Computed values

Formula & Space group & System & Method & Remark & Result & experimental value \\
\hline
rock-salt CdS & Fm$\bar{3}$m & - & GGA-PBE & - & VRH Poisson's ratio 0.298; polycrystalline P-wave velocity 4.517 km/s; v$_t$ (polycrystal) 2.422 km/s; elastic Debye temperature θ$_D$ 292.8 K & CdS (P63mc): Poisson's ratio 0.38; CdS (wurtzite, P63mc): longitudinal speed of sound 4.24 km/s, transverse speed of sound 1.84 km/s, Debye temperature 220 K \\
Ir2Au2Ga3Al3 & Pm & +0.8% uniaxial strain along [001] & GGA-PBE & - & electronic density of states near the Fermi level (within about 0.2 eV) 0.210 states/eV per atom & - \\
AlVC2 & P3m1 & - & GGA-PBEsol & - & a-axis length 3.347 Å; lattice parameter c 12.92 Å; crystallographic density D$_x$ 4.054 g/cm3; mean nearest-neighbor separation 1.962 Å; shortest C–X distance (X in the first shell) 1.895 Å; longest C–neighbour distance in the first coordination sphere 2.161 Å & - \\
ordered Mg$_{0.75}$Cd$_{0.25}$F$_2$ & Cmmm & - & vdW-DF & - & average electron effective mass 0.58 m_e & - \\
Sr$_2$TiN$_2$Br$_2$ & I4/mmm & P = 10 GPa & HSE06 & - & calculated electronic band gap 1.01 eV & - \\
MgGeSb$_2$ & R3m & constrained to the MgSnSb$_2$ lattice & LDA & - & electronic density of states near the Fermi level (within about 0.2 eV) 0.394 states/eV per atom; average electron speed at the Fermi level 3.535 10⁵ m/s & - \\
B2 ZrRu & - & P = 10 GPa & PET-OMAD-S (machine-learned potential) & without LO-TO splitting & maximum zone-center phonon frequency (no LO-TO splitting) 204 cm⁻¹ & - \\
Nb$_2$CN & Imm2 & +1.5% biaxial strain in (001), no Poisson relaxation & LDA & - & calculated electronic band gap 0.00 eV & - \\
Mg$_2$TiGeO$_6$ & R3 & P = 20 GPa & GGA-PBEsol & - & hole effective mass m$_h$* harmonically averaged over directions 1.525 m_e & - \\
Ti2GeSi3 & Amm2 & - & GGA-PBEsol & - & enthalpy of formation -0.42 eV/atom & - \\
Ba$_2$LaNbO$_6$ & C2/m & (001) plane strained biaxially by -1.2% & r²SCAN & - & lowest ω$_{opt}$(Γ) (< 0 if imaginary) 76.25 cm⁻¹ & - \\
B2 NbRu & Pm$\bar{3}$m & - & GGA-PBE & doubtful: the cell is unstable against strain in DFT & elastic constant C$_{11}$ 138.9 GPa; elastic constant C$_{12}$ 286.0 GPa; elastic constant C$_{44}$ 72.06 GPa & - \\